First-principles data

Formula & Space group & System & Method & Result \\
\hline
O4TaTi & P-4m2 & - & LAK & density of electronic states g(E) within roughly 0.2 eV on either side of the Fermi level 0.312 states/eV per atom; DOS spin polarization near E_F 81.98 %; maximum local spin moment 0.829 μB \\
IrCuAl & P3m1 & on the lattice of CoCuAl & PBE & density of electronic states g(E) within roughly 0.2 eV on either side of the Fermi level 0.445 states/eV per atom; mean carrier speed at the Fermi energy 5.681 10⁵ m/s \\
N2NbTi & P4/mmm & - & PBEsol & density of electronic states g(E) within roughly 0.2 eV on either side of the Fermi level 0.453 states/eV per atom; mean carrier speed at the Fermi energy 8.023 10⁵ m/s \\
CoFe3Ni2 & C2/m & - & PBE & density of electronic states g(E) within roughly 0.2 eV on either side of the Fermi level 0.880 states/eV per atom; DOS spin polarization near E_F -59.89 %; maximum local spin moment 2.631 μB \\